DFT results

1. monoclinic HfO2(010) between Mo(110) electrodes, O atom (bonded to 2 Hf at 2.09 to 2.72 Å and 3 Mo at 2.12 to 2.16 Å; 1.4 Å outside the electrode's outer plane) in a stack: LAK ΔSCF on r2SCAN geometries (remark: atoms' shifts narrowly missed their lab check; one small model of the interface; the shift's zero is unsure by a few tenths of an eV) O 1s core-level shift with respect to the mean binding energy 3–5.5 Å from the metal in m-HfO<sub>2</sub>(010) -0.11 eV